Computed values

formula & symmetry & functional & D(E$_F$) [per eV per atom] \\
\hline
Ba$_2$InSnO$_6$ & #225 & r2SCAN & 0.59 \\
YPtCuSi2 & I-4m2 & r2SCAN & 0.31 \\
Sm3NpN4 & P2/c & r2SCAN & 0.28 \\
NbMnPt6 & P4/mmm & r2SCAN & 0.48 \\
CaMn5P3 & Cmcm & r2SCAN & 0.44 \\
IrPtB & #11 & r2SCAN & 0.35 \\
Sc$_2$CrIr$_5$B$_2$ & #127 & r2SCAN & 0.18 \\
Li$_2$AuCd$_2$ & #12 & r2SCAN & 0.29 \\
MgPtTe & #216 & r2SCAN & 0.13 \\
La$_2$PdAgSb$_4$ & #115 & r2SCAN+rVV10 & 0.50 \\
NbV$_2$W & #225 & r2SCAN & 1.26 \\
V$_2$RuGe & #40 & r2SCAN & 0.56 \\
Ca$_2$MgPt$_3$Si$_4$ & #115 & r2SCAN & 0.39 \\
Sr$_4$Pt$_9$Al$_{13}$ & #187 & r2SCAN & 0.41 \\
BaMg$_2$Zn$_2$ & #139 & r2SCAN & 0.69 \\
MgAg$_8$Al$_2$ & #12 & r2SCAN & 0.24 \\
LaIrGa$_5$ & #123 & r2SCAN & 0.30 \\
Cr2B & C2/m & r2SCAN & 0.65 \\
SrLa$_3$Mn$_4$O$_{12}$ & #229 & r2SCAN+U & 0.077 \\
ScZrNiRu & Pmmm & r2SCAN & 0.65 \\
YSc$_4$Mg$_5$ & #123 & r2SCAN & 0.90 \\
Ti$_8$CrSb$_2$ & #71 & r2SCAN & 0.66 \\
Rh$_7$Pt$_2$ & #162 & r2SCAN & 1.50 \\
Cu$_3$PTe$_4$ & #31 & r2SCAN+rVV10 & 0.12 \\